{"formula": "clean Si(001) 2×1", "case": "reaction PH3(g) → PH2* + H* (dissociative adsorption; PH2 goes to the Si atom and H to the Ge atom) at neighbouring atoms of two dimers in one row (bare Si and bare Ge), surface cell area 2.36 nm²", "xc": "transition-state theory on rev-vdW-DF2//r²SCAN+rVV10", "remark": "r2SCAN+rVV10 missed its lab check on barriers; a state with two lone dangling bonds may have a lower, spin-polarized form", "log10 of the reaction rate per free site in s⁻¹ from the gas at 1 Torr and 800 °C": 4.5, "log10 of the reaction rate per free site in s⁻¹ from the gas at 1 Torr and 1000 °C": 4.2, "log k (base 10, s⁻¹) referenced to the adsorbed state, T = 400 °C": 8.7, "log k (base 10, s⁻¹) referenced to the adsorbed state, T = 600 °C": 9.6, "log k (base 10, s⁻¹) referenced to the adsorbed state, T = 800 °C": 10.1, "log k (base 10, s⁻¹) referenced to the adsorbed state, T = 1000 °C": 10.5}
{"formula": "C16 Zr₂Ni", "case": "r2SCAN lattice parameters and atomic positions", "xc": "r2SCAN", "G/A (ballistic) across (001) [×10¹⁵ S/m²]": 0.456, "G/A (ballistic) across (100) [×10¹⁵ S/m²]": 0.520, "G/A (ballistic) across (110) [×10¹⁵ S/m²]": 0.518, "G/A (ballistic) across (101) [×10¹⁵ S/m²]": 0.490, "G/A (ballistic) across (111) [×10¹⁵ S/m²]": 0.505}
{"formula": "the gas-phase reaction TaMe4 → TaMe3 + Me", "xc": "CCSD(T)//PBE0-D3(BJ)", "remark": "a ground state's spin is unsure", "bond strength as the dissociation enthalpy at T = 298 K [kJ mol⁻¹]": 290.4}
{"formula": "amorphous 2:3:1 indium-gallium-zinc oxide", "case": "Ga atom (neighbours O at 1.82, 1.83 and 1.88 Å; H at 1.54 Å; nearest metal Ga at 2.95 Å; 1.54 Å from the defect) at an O vacancy holding one H (charge -1; as H on metal; the missing O was bonded to 1 In and 2 Ga; nearest metals Ga at 1.8 Å, Ga at 1.8 Å, In at 2.1 Å, Ga at 3.6 Å and Ga at 3.6 Å)", "xc": "LAK ΔSCF on r²SCAN geometries", "remark": "not checked against measurements; a learned potential made the glass; it may ionize in a larger cell; metals trap two of the electrons, and in HSE06 such forms are almost never as stable as charge +1; without the cell's charged background, about 0.2 eV higher per unit of positive charge", "Ga 2p binding energy relative to the average for gallium in the defect-free film [eV]": -0.45}
{"formula": "vitreous Si₄O₅N₂", "case": "one NO molecule, passing through one cell's bottleneck, a ring of 6 Si, 1 N and 5 O, centre 1.97 Å from the closest atom of the undisturbed matrix, closest approach of guest N to host O 2.33 Å", "xc": "rev-vdW-DF2 on r²SCAN+rVV10 geometries", "remark": "not checked against measurements; a learned potential made the glass; the search can miss sites where the gas takes an electron or reacts", "permeation barrier (highest point on the lowest-barrier path through the glass, relative to the free gas) [eV]": 1.31, "diffusion barrier (highest point on the lowest-barrier path through the glass, relative to the lowest-energy site) [eV]": 1.62}
{"formula": "Ru(0001) with adsorbed CH₃CH₂CH₃", "xc": "rev-vdW-DF2", "change in zero-point energy upon adsorption [eV]": -0.03, "net QTAIM charge on the adsorbate [e]": -0.01, "work function shift on adsorption at 1 adsorbate per 1.02 nm² [eV]": -0.51, "harmonic ν_max of the adsorbate [cm⁻¹]": 2997}
{"formula": "monoclinic HfO₂(-111) with hydroxyl coverages of 2.3 OH/nm² (terminal) and 2.3 OH/nm² (bridging)", "case": "reaction O-H* + SiMe3(OEt) → O-SiMe3* + EtOH (first ligand exchange), surface cell area 1.31 nm²", "xc": "r²SCAN+rVV10", "remark": "not checked against measurements", "E_ads before reaction (negative = bound) [eV]": -1.28, "reaction energy from separated reactants to separated products, best site found [eV]": -0.53}
{"formula": "amorphous SiO₂ surface with an OH density of 4.1 nm⁻²", "case": "reaction O-H* + HfI4 → O-HfI3* + HI at a full inhibitor layer of (dimethylamino)trimethylsilane (bound by SiMe3(NMe2) + H* → SiC3H9* + C2H7N; 2.8 per nm²), less one molecule per cell,, 1.45 nm² supercell, gas pressure 10 Pa", "xc": "transition-state theory on ωB97M-V//r²SCAN+rVV10", "remark": "not checked against measurements; one patch of a glass that a learned potential made; the slab has a lower form; with estimated vibrations", "log10 of the net rate per site in s⁻¹ at 150 °C, ignoring competing reactions": 1.7, "log10 of the net rate per site in s⁻¹ at 250 °C, ignoring competing reactions": 1.1, "log10 of the net rate per site in s⁻¹ at 350 °C, ignoring competing reactions": 0.7}
{"formula": "aqueous Si-O scission with F⁻ as the etching species (SiF₃-OSiH₃ cluster for SiO₂)", "case": "plus 3 explicit H2O, etchant conc. 1 M, proceeding associatively", "xc": "LC-ωPBE-D3(BJ)/SMD//B3LYP-D4", "remark": "this method missed its lab check", "ΔG of the reactant complex vs. separated reactants (25 °C) [kJ mol⁻¹]": 51.8, "ΔG(INT1, adduct) at 25 °C relative to separated reactants [kJ mol⁻¹]": -23.5, "Gibbs energy of the Si–O bond-forming transition state (TS2) at 25 °C measured from the reactants at infinite separation [kJ mol⁻¹]": -5.0, "Gibbs energy ΔG of the 2nd intermediate (addition complex) relative to the infinitely separated reactants at 25 °C [kJ mol⁻¹]": -22.5, "relative free energy of TS3 (3 H transfers, 25 °C, isolated reactants = 0) [kJ mol⁻¹]": 11.0, "free energy of adduct intermediate IM3 with respect to the isolated reactants at 25 °C [kJ mol⁻¹]": -1.0}
{"formula": "hydrogen-terminated germanium (100)-(2×1) with one hydrogen atom at each end of every dimer", "case": "cell's unreacted Ge-H bonds (7, held in place) around the step Ge-H* + SiMe3(NMe2) → Ge-SiMe3* + HNMe2, 1.3 nm² supercell", "xc": "PBEsol Born charges", "remark": "not checked against measurements; rough, from few k-points", "ΣI_IR of their stretches (before the step, E ∥ surface normal) [km/mol]": 177}
{"formula": "gaseous Zn(nPr)⁻", "case": "singlet, anion of: propylzinc", "xc": "ωB97X-D3(BJ)", "zero-point vibrational energy (ZPVE) [eV]": 2.463}
{"formula": "hydroxylated monoclinic ZrO₂(-111) facet bearing 4.5 bridging OH groups per square nanometer", "case": "reaction OH* + BuSH → SBu* + H2O (BuSH = butanethiol), 1.33 nm² supercell, gas pressure 10 Pa", "xc": "transition-state theory on ωB97M-V//r²SCAN+rVV10", "remark": "r2SCAN+rVV10 missed its lab check on sticking probabilities; includes a rearrangement of the surface; no saddle was found", "log10 of the net rate per site in s⁻¹ at 150 °C, ignoring competing reactions": 4.0, "log10 of the net rate per site in s⁻¹ at 250 °C, ignoring competing reactions": 3.8, "log10 of the net rate per site in s⁻¹ at 350 °C, ignoring competing reactions": 3.6, "log10 of the net rate per site in s⁻¹ at 450 °C, ignoring competing reactions": 3.5}
{"formula": "initially unpassivated NiAl(110) with iodine adsorbed to an areal density of 4.3 atoms/nm²", "case": "removal of one surface atom as Ni(g), surface unit cell of 0.92 nm²", "xc": "r²SCAN+rVV10", "remark": "not checked against measurements; an upper bound", "minimum removal energy over the sites sampled, any ligands coming from the surface [eV]": 5.69}
{"formula": "substitutional tungsten (W_In) with additional hydrogen near the a-Al₂O₃/a-In₃GaZn₂O₈ heterointerface", "case": "0.3 Å from interface 1 on the amorphous In₃GaZn₂O₈ side", "xc": "HISS", "remark": "one site in one model; the glass itself may hold the carrier; the same calculation in HSE06 missed its lab check", "ε(+4/+2) − E_VBM, a-In₃GaZn₂O₈ [eV]": 2.90}
{"formula": "GaN(10-10) with one NH₂ on each surface Ga atom and one H on each surface N atom", "case": "N atom (in C6H6N; bonded to H and C, and to Ga of the surface; accepting an H bond from N, donating an H bond to N) of the adsorbed product of the step NH2* + aniline → NHPh* + NH3, adsorbed at an areal density of 1.01/nm²", "xc": "r²SCAN on r²SCAN+rVV10 geometries", "remark": "the product may have lower forms", "N Bader charge (ground state) [e]": -1.41, "q_Bader(N) with the core hole (hole charge included) [e]": -1.29, "increase in the adsorbate's Bader electron population with the core hole (an overestimate of the charge transfer)": 0.28}
{"formula": "a-InGaZnO₄ model prepared by cooling at 3 K/ps", "case": "In atom (with a share of the trapped electrons; neighbours O at 2.17, 2.20 and 2.31 Å; nearest metal In at 3.01 Å; 1.66 Å from the defect) at an O vacancy (charge 0; the missing O was bonded to 3 In; nearest metals In at 1.7 Å, In at 2.1 Å, In at 2.4 Å, Ga at 2.9 Å and Ga at 3.5 Å)", "xc": "r2SCAN", "remark": "not checked against measurements; a learned potential made the glass; with the core hole its sign may differ", "In 1s BE shift (initial state only) vs. mean In BE of the defect-free film [eV]": 0.42, "change in the atom's initial-state In 1s binding energy on introducing the defect [eV]": 0.28}
{"formula": "amorphous In-Zn oxide (In:Zn = 1:2)", "case": "O atom (neighbours Zn at 1.97 Å (which has 4 O), Zn at 2.02 Å (4 O), Zn at 2.03 Å (4 O), In at 2.10 Å (4 O); 3.08 Å from the defect) at an O vacancy (charge +1; the missing O was bonded to 1 In and 3 Zn; nearest metals Zn at 1.7 Å, In at 1.8 Å, Zn at 2.2 Å, Zn at 2.7 Å and In at 3.2 Å)", "xc": "HSE06 on r²SCAN geometries", "remark": "a learned potential made the glass; it may ionize in a larger cell; this form is never the stable one in HSE06", "local s spin magnetization inside the PAW sphere [electrons]": 0.009, "np↑ − np↓ within the atomic PAW sphere [electrons]": 0.076}
{"formula": "amorphous 1:1:2 indium-gallium-zinc oxide", "case": "In atom (neighbours O at 2.05, 2.07, 2.17, 2.27 and 2.42 Å; nearest metal Zn at 3.10 Å; 3.54 Å from the defect) at an O vacancy (charge +2; the missing O was bonded to 1 In, 1 Ga and 2 Zn; nearest metals Zn at 1.8 Å, In at 2.3 Å, Zn at 2.5 Å, Zn at 3.0 Å and Ga at 3.1 Å)", "xc": "LAK on r²SCAN geometries", "remark": "such values missed their lab check, which had only other elements; a learned potential made the glass; includes a lasting rearrangement of the glass; the sign means little, as η is near 1", "¹¹⁵In quadrupolar coupling constant C_Q [MHz]": -377, "quadrupole asymmetry parameter η": 0.92}
{"formula": "(111) face of Si with one Si–H bond per top-layer atom", "case": "ordered monolayer of the alkene C14H25F3 (Si-H* + R-CH=CH2 → Si-CH2CH2R*, R = 12,12,12-trifluorododecyl)", "xc": "optB88-vdW on rev-vdW-DF2 geometries", "remark": "this kind of calculation missed its lab check", "optimal packing density in terms of energy per molecule, comparing 3.13 and 3.91 [molecules/nm²]": 3.91}
{"formula": "ZrO₂ in the monoclinic P21/c structure, Al content 6.25% of cation sites, oxygen-vacancy content 1.56% compensating and 1.56% uncompensated, per oxygen site", "case": "fully relaxed, single Zr₃₀Al₂O₆₂ SQS", "xc": "HSE06 on r²SCAN+rVV10 geometries", "remark": "not checked against measurements", "calculated band-gap energy (counting any defect levels) [eV]": 1.79}
{"formula": "CH2CHC adsorbed on Si-terminated ZrSi2(021) (axes c < a < b)", "xc": "RPBE//rev-vdW-DF2", "remark": "the same calculation in rev-vdW-DF2 missed its lab check", "ΔE_form (ref. CH₄(g) and H₂(g)) [eV]": 3.90}
{"formula": "MgCl2(10-14)", "case": "reaction Mg(py)* + pyridine(g) → Mg(py)2* (py = pyridine) at a top Mg atom (originally bonded to 5 Cl), 1.56 nm² cell", "xc": "r²SCAN+rVV10", "remark": "not checked against measurements; a state may be metastable", "ΔE_uptake of the ligand [eV]": -0.25}
{"formula": "amorphous Al₂O₃ surface with an OH density of 7.2 nm⁻²", "case": "reaction O-H* + Mo(PhEt)2 → O-Mo(PhEt)(PhEt·H)* (Mo(PhEt)2 = bis(ethylbenzene)molybdenum) at a full inhibitor layer of acetic acid (bound by AcOH + OH* → C2H3O2* + H2O; 5.4 per nm²), 1.11 nm² supercell, gas pressure 10 Pa", "xc": "transition-state theory on r²SCAN+rVV10", "remark": "not checked against measurements; an unconfirmed saddle; one patch of a glass that a learned potential made; the reference layer relaxed to a lower form; the slab has a lower form; with estimated vibrations", "log10 of the prefactor of the reaction from the adsorbed state in s⁻¹ at 250 °C": 12.2, "decadic logarithm of the rate coefficient in s⁻¹ for reaction out of the adsorbed state at 250 °C": -33.3}
{"formula": "gas-phase reaction Ga(NEtMe)3 → Ga(NHMe)(NEtMe)2 + C2H4", "xc": "CCSD(T)//PBE0-D3(BJ)", "remark": "not checked against measurements", "ΔH_298K for the reaction [kJ mol⁻¹]": 74.0}